Computed values

At the PBEsol level, the (101) facet of tetragonal Zr4CuGa (No. 124) (film thickness 4.1 Å) shows a D(E) averaged from about 0.2 eV below to about 0.2 eV above EF of 1.275 states/eV per atom.

According to DD-RSH-CAM, Cs incorporated on the Ba sublattice (6-fold site) in monoclinic Ba3MoO6 (No. 14) (substituted fraction x = 1/12) has a computed largest eigenvalue gap in the neighborhood of the Fermi level of 1.653 eV, a computed HOMO-LUMO gap of 1.381 eV, a total magnetic moment per cell of 1 μ_B and a largest local spin magnetic moment μ_spin of 0.478 μ_B.

At the r2SCAN level, orthorhombic CaLa13Zr2 (No. 38) (pair in the middle configuration) shows a shortest Ca···Ca pair distance d_min of 6.331 angstrom.

At the optB88-vdW level, the neutral Ba vacancy in orthorhombic Ba2Pd4ZnIn3 (No. 21) (30-atom supercell) shows a D(E) averaged from about 0.4 eV below to about 0.4 eV above EF of 0.498 states/eV per atom.

At the PBEsol level, hexagonal La6GaSn2 (No. 189) shows a lowest q = 0 optical phonon frequency ν_opt (minus sign if imaginary) of 56.12 cm⁻¹.

According to HSE06, monoclinic Zn2CdHg2Se2Te3 (No. 8) has a Cd3Hg2Se2Te3–Zn3Hg2Se2Te3 mixing energy (Cm endmembers as reference) of 1.858 meV atom⁻¹.

At the PBEsol level, a neutral Mo-on-Zr antisite in monoclinic Zr2Mo3Si4 (No. 14) (36-atom supercell) shows a D(E) averaged from about 0.4 eV below to about 0.4 eV above EF of 0.617 states/eV per atom.

According to r2SCAN, a neutral Zr vacancy in ZrPt6Cu (P4/mmm) (32-atom cell, from the pure elements) has a formation energy of 5.42 eV.

At the HISS+SOC level, the (100) facet of tetragonal Pb3Sn2S4Se (No. 107) (film thickness 4.2 Å) shows a CBM depth below vacuum of 3.34 eV.

Experimentally, Ag2In2SiS6 (Cc) has an optical gap of 2.06 eV (single crystal, 200 K). At the r2SCAN level, monoclinic Ag2In2SiS6 (No. 9) shows a computed largest eigenvalue gap in the neighborhood of the Fermi level of 1.446 eV and a computed HOMO-LUMO gap of 1.446 eV.

At the LAK level, Au substituting for Mo in SrMoO4 (C2/c) (1 in 4) shows a total magnetic moment per cell of 3 μ_B and a largest local spin magnetic moment μ_spin of 0.567 μ_B.

At the r2SCAN level, the neutral Pt vacancy (12-fold site) in tetragonal MgPt5Ga (No. 123) (28-atom supercell, referenced to the pure elements) shows a formation energy of 0.90 eV.